At the HSE06 level, ruthenium monoboride (RuB) (#71) shows a density of states N(E) averaged over approximately E<sub>F</sub> ± 0.2 eV of 0.226 states/eV per atom, a mean Fermi speed of 8.091 10⁵ m/s, a Hill shear modulus of 173.9 GPa, an E<sub>Hill</sub> of 443.0 GPa, a Poisson's ratio ν<sub>H</sub> in the Hill approximation of 0.274 and a polycrystalline P-wave velocity of 7.770 km/s.